| Crystal | Space group | System | Functional | Remark | Result | lab value |
|---|---|---|---|---|---|---|
| BiMn2O6Sc | R3 | +2.4% uniaxial strain along [0001] | PBE | - | net spin moment 0.80 μB/atom | - |
| KNa2AsO4 | I-42m | on the lattice of KAg2AsO4 | HSE06 | - | computed lowest direct bandgap 5.700 eV | - |
| AsCsF6 | R-3 | - | PBE | doubtful: the cell is unstable against strain in DFT | elastic stiffness coefficient c11 -7.12 GPa; elastic stiffness coefficient c12 -19.59 GPa; elastic stiffness coefficient c13 -10.52 GPa; elastic stiffness coefficient c33 15.44 GPa; elastic stiffness coefficient c44 2.31 GPa | - |
| ordered Mo0.5W0.5O3 | P4mm | +3% uniaxial strain along [100] | PBEsol | - | total energy per atom referenced to zero strain 8.096 meV/atom; uniaxial stress (tension positive) 6.392 GPa | - |
| TiO2 | P3221 | - | LDA+U | - | electron effective mass m* 1.39 m_0 | TiO2 (anatase, I41/amd): electron mass 1 m_e (smallest effective mass, slightly oxygen-deficient) |
| AlGaIn2N4 | Pm | +3% biaxial strain in the (010) plane | GFN1-xTB (tight binding) | - | total energy per atom referenced to zero strain 12.46 meV/atom; mean in-plane stress (negative in compression) 4.412 GPa | - |
| CoNi3Si8 | Pm-3m | +1% biaxial strain in the (001) plane | PBE | - | cell volume per atom 13.3 Å^3/atom | - |
| Cd2IP | R3m | -1% biaxial strain in the (0001) plane | PBE+D3 | - | cell volume per atom 31.0 Å^3/atom | - |